Computed values

| Formula | Symmetry | Method | Permittivity at 633 nm (ε1) | Permittivity at 633 nm (ε2) |
|---|---|---|---|---|
| YSc5Pt6 | Cmmm | DFT-r2SCAN | -5.9 | 8.2 |
| Ba2ScO4 | I4/mmm | DFT-r2SCAN | 0.90 | 0.52 |